{"formula": "pristine surface of amorphous Al2O3", "case": "surface O atom (bonded to 2 Al, and to W of the adsorbate; 0.1 Å above the adsorbate-free surface's top heavy atom) beside reacted WF6 (split into F5W (on Al and O) and F (on Al)), adsorption density 0.90 nm⁻²", "xc": "PBEsol ΔSCF on r2SCAN+rVV10 geometries", "remark": "its lab check passed, but had no case like this; one small patch, and a learned potential made the glass; other products may be lower", "core-level O 1s binding energy (from the vacuum level of the adsorbate-free surface, calibrated to one measured line) [eV]": 537.66, "core-level O 1s binding-energy shift (relative to the substrate's own line) [eV]": 0.77}
{"formula": "silanol-terminated SiO2 (α-cristobalite, (101) face) with 4.9 single ≡Si–OH sites per nm²", "case": "surface O atom (bonded to Si, and to Mo of the adsorbate; 0.4 Å below the adsorbate-free surface's top heavy atom) beside the adsorbed product of the step O-Mo(NtBu)2(NMe2)* + H2S → O-Mo(NtBu)2(SH)* + HNMe2 (earlier: Mo(NtBu)2(NMe2)2 binds at O-H and loses NMe2 as HNMe2), adsorption density 0.61 nm⁻²", "xc": "PBEsol ΔSCF on r2SCAN+rVV10 geometries", "remark": "its lab check passed, but had no case like this; the product may have lower forms", "core-level O 1s binding energy (from the vacuum level of the adsorbate-free surface, calibrated to one measured line) [eV]": 536.81, "core-level O 1s binding-energy shift (relative to the substrate's own line) [eV]": -1.14}